G0W0@ωB97X-D3(BJ)//ωB97X-D3(BJ) run on gaseous Sn(SiH3), name: (silyl)tin (remark: not checked against measurements) finished: binding energy of occupied level 1, counted from the highest, with levels of like energy grouped = 7.2 eV, binding energy of occupied level 2, counted from the highest, with levels of like energy grouped = 8.5 eV, binding energy of occupied level 3, counted from the highest, with levels of like energy grouped = 8.8 eV, binding energy of occupied level 4, counted from the highest, with levels of like energy grouped = 12.3 eV, binding energy of occupied level 5, counted from the highest, with levels of like energy grouped = 13.6 eV, binding energy of occupied level 6, counted from the highest, with levels of like energy grouped = 14.4 eV
r2SCAN + one-dimensional multiphonon theory with HSE06 coupling run on monoclinic HfO2 in P21/c, Sc on Hf's site next to a vacancy of O, on the O site with 3 Hf neighbours at a mean 2.08 Å, net spin 1 μB at charge 0 and 0 μB at charge -1, in a metastable form at charge -1 (remark: other routes probably dominate; such values missed their lab check badly, and real capture can be far faster) finished: electron trapping cross-section at 300 K, direct multiphonon mechanism, trap charge 0 before capture = 3.8e-17 cm²
r2SCAN run on wurtzite AlN in P63mc, Ga on Al's site next to a vacancy of N, charge +3, atom: Ga with 3 N at 1.86 to 1.87 Å, part of the defect finished: ground-state q_Bader(Ga) = 1.47 e
CCSD(T)//ωB97X-D3(BJ) run on gas-phase dissociation AsCl2(OiPr) → AsCl(OiPr) + Cl (remark: not checked against measurements) finished: BDE at 0 K = 3.39 eV
rev-vdW-DF2 run on the reaction Al(CH3CH(CH2)CH3)(Me-amd)* → Al(Me-amd)* + CH3CH(CH2)CH3* on Al-terminated Ni2Al3(10-11), Me-amd: N,N'-dimethylacetamidinate (remark: this method missed its lab check) finished: Ea from the adsorbed reactant = 1.64 eV
r2SCAN run on amorphous 2:1:3 indium-gallium-zinc oxide, Zn atom (bonded to 3 O; 3.68 Å from the defect) at an O vacancy holding one H (charge -1; as H on metal; the missing O was bonded to 3 In and 1 Zn; nearest metals In at 2.0 Å, In at 2.1 Å, Zn at 2.4 Å, Zn at 3.2 Å and Zn at 3.2 Å) (remark: such values missed their lab check; a learned potential made the glass; it may ionize in a larger cell; metals trap two of the electrons, and in HSE06 such forms are almost never as stable as charge +1; includes a lasting rearrangement of the glass) finished: ⁶⁷Zn quadrupole coupling C_Q (eQV_zz/h) = -17.6 MHz, EFG tensor asymmetry = 0.76
optB88-vdW//rev-vdW-DF2 run on reaction Sc(MeCp)3* → Sc(cyclo[C(CH2)CHCHCHCH])(MeCp)2* + H* on Al/Sc-terminated Al3Sc(111) precovered with 15.3 Al per nm², A = 2.03 nm² (remark: the same calculation in rev-vdW-DF2 missed its lab check on clean surfaces' barriers; the surface itself rearranges) finished: Ea from the adsorbed reactant = 1.08 eV, transition-state level on the energy profile, with the gas-phase reactant as zero = -0.61 eV
ωB97M-V//ωB97X-D3(BJ) run on prereaction complex for gas-phase formation of Ta(CH3)3BrCl and HCl from Ta(CH3)3Cl2 and HBr by protonolysis, singlet spin state (remark: not checked against measurements) finished: H_rel (298 K, separated reactants as zero) = -10.7 kJ mol⁻¹